| Compound | Symmetry | System | Theory | Remark | Result |
|---|---|---|---|---|---|
| BiScO3 | Cc | (100)-plane biaxial strain: -1.5% | r2SCAN | - | strain energy per atom 3.922 meV/atom; average in-plane normal stress (+ tensile, − compressive) -3.112 GPa |
| ordered Hf0.5Ti0.5O2 | I41md | uniaxially strained by +2.4% along [001] | PET-OMat-S+D3(BJ) (machine-learned potential) | - | strain energy per atom 7.561 meV/atom; uniaxial tensile stress (negative in compression) 8.664 GPa |
| PdSn2 | Fm-3m | -3% uniaxial strain along [001] | PET-OMAD-S (machine-learned potential) | - | strain energy per atom 4.162 meV/atom; uniaxial tensile stress (negative in compression) -2.076 GPa |
| Ge3N4 | P31c | +3.6% biaxial strain in the (11-20) plane | LDA | - | strain energy per atom 33.74 meV/atom; average in-plane normal stress (+ tensile, − compressive) 12.15 GPa |
| Au3Sr2Ge | R-3m | (0001)-plane biaxial strain: +1.5% | PBEsol | doubtful | strain energy per atom 4.056 meV/atom |
| LuLaO3 | Pnma | (001)-plane biaxial strain: -1% | PBEsol | - | strain energy per atom 2.255 meV/atom; average in-plane normal stress (+ tensile, − compressive) -2.547 GPa |
| epsilon-InAu3 | - | -3% [001] uniaxial strain, lateral dimensions fixed | r2SCAN | doubtful: the k-mesh, or the interpolation on it, may be too coarse | strain energy per atom 8.896 meV/atom; uniaxial tensile stress (negative in compression) -5.110 GPa |
| Al4N3P | P-43m | (001)-plane biaxial strain: +1.5% | vdW-DF-cx | - | strain energy per atom 3.404 meV/atom; average in-plane normal stress (+ tensile, − compressive) 2.799 GPa |
| Ga2InBAs4 | R3m | (0001)-plane biaxial strain: -1.6% | PET-MAD-S 1.6 (machine-learned potential) | - | strain energy per atom 5.070 meV/atom; average in-plane normal stress (+ tensile, − compressive) -2.404 GPa |
| Y2CBr2 | R-3m | [11-20]–[0001] shear strain: +1.2% | r2SCAN+D3(BJ) | - | strain energy per atom 0.101 meV/atom; σ_shear 0.114 GPa |
| CdHgSTe | R3m | -2.4% biaxial strain in the (10-10) plane | MACE-MPA-0 (machine-learned potential) | - | strain energy per atom 7.057 meV/atom; average in-plane normal stress (+ tensile, − compressive) -1.466 GPa |
| ThSe2Cl2 | C2/m | +3% biaxial strain in the (001) plane | r2SCAN+D3(BJ) | - | strain energy per atom 10.68 meV/atom; average in-plane normal stress (+ tensile, − compressive) 1.874 GPa |
| β-MoB | Cmcm | -0.8% biaxial strain in the (001) plane | MACE-MPA-0 (machine-learned potential) | - | strain energy per atom 2.980 meV/atom; average in-plane normal stress (+ tensile, − compressive) -5.829 GPa |
| Zn3Hg2S2Te3 | R3m | (10-10)-plane biaxial strain: -0.5% | HSE06 | - | strain energy per atom 0.413 meV/atom; average in-plane normal stress (+ tensile, − compressive) -0.470 GPa |
| cubic perovskite SrFeO3 | Pm-3m | -1.5% biaxial strain in the (110) plane | SevenNet-0 (machine-learned potential) | - | strain energy per atom 3.415 meV/atom; average in-plane normal stress (+ tensile, − compressive) -3.136 GPa |
| Sr2LiNa3O4 | Cm | (100)-plane biaxial strain: +1% | MACE-MPA-0+D3(BJ) (machine-learned potential) | - | strain energy per atom 1.107 meV/atom; average in-plane normal stress (+ tensile, − compressive) 1.198 GPa |
| delafossite CuScO2 | R-3m | uniaxially strained by -2.4% along [1-100] | SevenNet-0 (machine-learned potential) | - | strain energy per atom 3.324 meV/atom; uniaxial tensile stress (negative in compression) -3.413 GPa |
| CdAs2 | I4122 | (110)-plane biaxial strain: -3% | r2SCAN | - | strain energy per atom 16.45 meV/atom; average in-plane normal stress (+ tensile, − compressive) -3.641 GPa |
| HgCd3S2Te2 | P3m1 | uniaxially strained by -1% along [0001] | Stillinger-Weber (force field) | - | strain energy per atom 0.677 meV/atom; uniaxial tensile stress (negative in compression) -0.742 GPa |
| TiS3 | Cmcm | (010)-plane biaxial strain: +1.5% | r2SCAN+rVV10 | - | strain energy per atom 4.077 meV/atom; average in-plane normal stress (+ tensile, − compressive) 2.244 GPa |
| double perovskite La2MgGeO6 | - | uniaxially strained by +1% along [11-20] | PBEsol | doubtful: the cells may differ in a second way, such as a distortion that only some of them made, so their differences needn't come from the stated change | strain energy per atom 0.242 meV/atom |
| PbLaSbO6 | P312 | (11-20)-plane biaxial strain: -1% | PET-MAD-S 1.6 (machine-learned potential) | - | strain energy per atom 1.494 meV/atom; average in-plane normal stress (+ tensile, − compressive) -1.625 GPa |
| ZrCoAs | F-43m | -2.4% biaxial strain in the (001) plane | r2SCAN | - | strain energy per atom 20.87 meV/atom; average in-plane normal stress (+ tensile, − compressive) -8.779 GPa |
| w-InN | - | uniaxially strained by -2.4% along [11-20] | LDA | - | strain energy per atom 4.516 meV/atom; uniaxial tensile stress (negative in compression) -3.890 GPa |